Simulation summary

| Formula | Symmetry | System | Method | Remark | Result |
|---|---|---|---|---|---|
| amorphous HfO2 film surface with an areal OH density of 6.7/nm² | - | reaction O-H* + Hf(MeCp)2Me(OMe) → O-Hf(MeCp)2(OMe)* + CH4 (Hf(MeCp)2Me(OMe) = methoxo(methyl)bis(methylcyclopentadienyl)hafnium) at a full inhibitor layer of aniline (bound by aniline + OH* → C6H6N* + H2O; 4.2 per nm²), lateral cell area 1.19 nm², under 10 Pa of gas | transition-state theory on ωB97M-V//r2SCAN+rVV10 | not checked against measurements; a surface atom is drawn up, over an unknown barrier; from a constrained structure, not a true saddle; one patch of a glass that a learned potential made; the final products' energy is unknown; with estimated vibrations | log10 of the net rate per site in s⁻¹, ignoring competing reactions (150 °C) -41.2; log10 of the net rate per site in s⁻¹, ignoring competing reactions (250 °C) -34.3; log10 of the net rate per site in s⁻¹, ignoring competing reactions (350 °C) -29.5 |
| OH adsorbed on hydroxylated wurtzite ZnO(10-10), with 3.0 terminal OH, 3.0 bridging OH and 3.0 H2O per nm² | - | molecular adsorption, coverage 0.75 nm⁻² | r2SCAN+rVV10 | the gap nearly closes, so it's sensitive to the cell and method; at best metastable, as a reacted form is lower in r2SCAN+rVV10 | net Bader charge on the adsorbate -0.54 e; vacuum level shift on adsorption 0.07 eV; magnitude of the adsorbate's Hirshfeld spin moment 0.22 μB |
| quartz (silica) | P3221 | Be on the Si site, charge -2, C2 symmetry, atom: the defect's Be, with 4 O as neighbours | r2SCAN meta-GGA | - | on-site force constant (stiffest axis, with all other atoms held) 16.0 eV/Å²; on-site force constant (middle axis, with all other atoms held) 14.2 eV/Å²; on-site force constant (softest axis, with all other atoms held) 13.9 eV/Å² |
| gas-phase reaction ZnCl(OMe) → Zn(OMe) + Cl | - | - | PBE0-D3(BJ) | - | Zn-Cl distance to the leaving ligand in the reactant 2.065 Å; total Wiberg-Mayer bond order to the leaving ligand 0.52; relaxed force constant of the bond that breaks 270 N/m; Bader charge on the leaving ligand in the reactant -0.56 e; electronic dissociation energy to unrelaxed fragments 438 kJ/mol |